Calculated properties

With SevenNet-l3i5+D3(BJ) (machine-learned potential), we obtain for LuAl3O6 [R-3] an elastic constant C44 of 91.66 GPa.

Calculations on Hg2AsBr [R3m] with DFT-LDA yield a density of 7.698 g/cm³, a mean distance to the nearest neighbour of 2.616 Å, a lattice constant a of 4.416 Å, a lattice constant c of 21.31 Å and a mean distance from the Br site to its 4 nearest neighbours of 2.934 Å.